formula; symmetry; system; functional; remark; result
RhIrNi2Al4; No. 25; -; TPSS; doubtful: it includes the strain energy of another functional's geometry; energy of formation -0.82 eV/atom
C20H12F2N4O4; C2/c; +1.5% biaxial strain in the (100) plane, other dimensions held; rVV10; -; "mean distance to the nearest neighbour 1.186 Å; shortest distance from N to its first shell of neighbours 1.337 Å; longest distance from N to its first shell of neighbours 1.355 Å"